Simulation summary

Task: estimate the r²SCAN result for P at the coincidence interface of Ir(111) with N-terminated TiN(111) (most stable site, one solute atom per 1.02 nm², matched at 16:13 surface cells, rotated by 13.9°, TiN strained by 0.8% and 0.8%) (remark: an idealized interface, with no sites tried inside the TiN).
Answer: smallest P-N spacing around the P solute 1.66 Å, smallest P-Ir spacing around the P solute 2.22 Å, Bader charge of the P solute 1.19 e and phosphorus solute atomic volume from Voronoi analysis 14.5 Å3